Simulation summary

## strontium cobalt palladium oxide (SrCoPdO6) [P-31m], -1% axial strain in the [0001] direction
optPBE-vdW results
remark: doubtful: a missing or small moment may come from starting with too little spin, or none
net magnetization: 0.22 μ_B/atom

## manganese iron germanide (MnFeGe) [Pmmn]
LDA (VWN) results
net magnetization: 1.54 μ_B/atom

## intermetallic Mn2FePt9 [P-3m1]
HSE06 hybrid DFT results
net magnetization: 1.29 μ_B/atom

## C10H10FeN4O10 [P-1]
optB88-vdW results
net magnetization: 0.06 μ_B/atom

## manganese aluminum titanium oxide (MnAl2TiO6) [R3], biaxially strained by +0.5% in the (0001) plane
DFT (PBEsol) results
remark: not the ground state
net magnetization: 0.50 μ_B/atom

## Mo3MnIn2C2 [P3m1]
DFT (PBEsol) results
net magnetization: 0.21 μ_B/atom

## intermetallic CoAl5 [P-3m1]
r²SCAN+SOC results
net magnetization: 0.12 μ_B/atom

## intermetallic V2FePt9 [P4/mmm]
HSE12 results
remark: doubtful: the cell isn't fully relaxed
net magnetization: 0.86 μ_B/atom